First-principles data

We ran DFT-r2SCAN on SmTiO3Cl (space group C2/m, no. 12) (remark: 4f moments left out) and found that its net magnetization is 0.00 μB per atom.
When Co2Be9Si (space group P-4m2, no. 115) is calculated with DFT-r2SCAN, the net magnetization is 0.00 μB per atom.
We ran DFT-r2SCAN on CsFeOS (space group Ima2, no. 46) and found that its net magnetization is 0.00 μB per atom.
We ran DFT-r2SCAN on CoNi4Al8 (space group R-3m, no. 166) and found that its net magnetization is 0.00 μB per atom.
We ran r2SCAN+rVV10 on EuBeSi (space group P63/mmc, no. 194) and found that its net magnetization is 2.34 μB per atom.
When SrPd2Ge2 (space group I4/mmm, no. 139) is calculated with DFT-r2SCAN, the net magnetization is 0.00 μB per atom.
We ran DFT-PBE on Rb2Mn3Cl12 (space group P-4, no. 81) and found that its net magnetization is 0.68 μB per atom.
When BaU2Au6 (space group P6/mmm) is calculated with DFT-PBE, the net magnetization is 0.00 μB per atom.